DFT results

[r2SCAN meta-GGA] GeTe₂ in P-3m1, #164: density of states within about 0.2 eV of the Fermi level = 0.536 states/eV per atom, mean Fermi velocity = 10.67 10⁵ m/s
[HSE06 hybrid DFT] SnSrBaS₄ in Ama2, #40: formation energy = -1.57 eV per atom
[DFT (PBEsol)] Zn₂HgMgS₄ in R3m, #160, (0001) plane strained biaxially by -2.4%: volume = 20.8 Å³ per atom
[r2SCAN meta-GGA] CuAgHf₄ in P4/mmm, #123: resistivity from phonons at 300 K (in the basal plane) = 34.75 μΩ cm, resistivity from phonons at 300 K (along c) = 59.63 μΩ cm, electron-phonon coupling constant λ = 0.386, electrons' mean free path at 300 K = 6.653 nm
[G0W0+BSE] RhAgTl₂H₆ in P-3m1, #164: refractive index at 589 nm with excitons = 2.812
[r2SCAN meta-GGA] Zn₅HgS₄Te₂ in R3, #146: formation energy = -0.70 eV per atom
[PET-OMat-S (machine-learned potential)] TaNbGaB in Cm: formation energy = -0.43 eV per atom
[PET-OMat-S+D3(BJ) (machine-learned potential)] AlScAg₂O₄ in P-3m1, #164, (1,1) superlattice: mean lattice thermal conductivity at 300 K = 18.34 W/(m K), lattice thermal conductivity across the c axis at 300 K = 18.48 W/(m K), lattice thermal conductivity along the c axis at 300 K = 18.07 W/(m K), mean lattice thermal conductivity at 300 K with a single isotope of each element = 18.47 W/(m K)
[GW (G0W0@r2SCAN)] BiYO₂I₂ in P4mm, #99, (001) plane strained biaxially by +2%: theoretical band gap = 3.06 eV
[HSE06 hybrid DFT] Ni₈CrV in P4/m, #83, (001) plane strained biaxially by +1.2%: density of states within about 0.2 eV of the Fermi level = 0.526 states/eV per atom, energy relative to the unstrained cell = 1.426 meV/atom, mean in-plane stress, positive in tension = 2.074 GPa
[r2SCAN meta-GGA] Mn₂B in I4/mcm, #140, (100) plane strained biaxially by +1%: density of states within about 0.2 eV of the Fermi level = 0.809 states/eV per atom, energy relative to the unstrained cell = 3.269 meV/atom, mean in-plane stress, positive in tension = 5.936 GPa
[HSE06 hybrid DFT] HgZnTe₂ in P3m1, #156 (remark: without LO-TO splitting): highest zone-center phonon frequency = 181 cm⁻¹
[PET-MAD-S 1.6 (machine-learned potential)] Mg2HgZnTe4 in R3m: shear modulus (Hill average) = 14.24 GPa, Young's modulus (Hill average) = 38.02 GPa, elastic constant C11 = 61.19 GPa, elastic constant C12 = 28.47 GPa, elastic constant C13 = 24.15 GPa, elastic constant C33 = 70.31 GPa
[r2SCAN meta-GGA] CaZn3SeTe3 in R3m, at 6 GPa (remark: without LO-TO splitting): highest zone-center phonon frequency = 271 cm⁻¹
[optPBE-vdW] CdMgSTe in P3m1, #156, [0001] axis strained uniaxially by +0.5%: volume = 30.1 Å³ per atom
[rev-vdW-DF2] InAlS3 in R3m, +0.75% biaxial strain in the (0001) plane: volume = 22.3 Å³ per atom
[PET-OMAD-S (machine-learned potential)] SiSn in P63mc, -2% biaxial strain in the (0001) plane (remark: without LO-TO splitting): highest zone-center phonon frequency = 350 cm⁻¹
[AK13] AuRb₂As in Cmcm, #63: hole mass (harmonic mean over directions) = 2.425 m_e
[LC-ωPBE] Ga₄PAs₂Sb in I-4, #82, [110] axis strained uniaxially by -2%: volume = 22.1 Å³ per atom
[r2SCAN+rVV10] ZnSb2 in Pna21: theoretical band gap = 0.87 eV
[DFT (PBEsol)] Ir₂Rh in P-3m1, #164: resistivity at 300 K = 4.8 μΩ cm
[HSE06 hybrid DFT] HgZn3S2Se2 in Pm, +3% uniaxial strain along [100]: longest distance from Zn to its first shell of neighbours = 2.548 Å, mean transverse strain = -0.733 %
[HSE06 hybrid DFT] Zn₃Cu₂La in P6/mmm, #191 (remark: doubtful: it includes the strain energy of another functional's geometry): formation energy = -0.31 eV per atom
[rMS-RPBEl] HfAl2Mn3 in P4/mmm: density of states within about 0.2 eV of the Fermi level = 0.680 states/eV per atom, spin polarisation near the Fermi level = -29.11 %, largest spin moment on one atom = 3.142 μB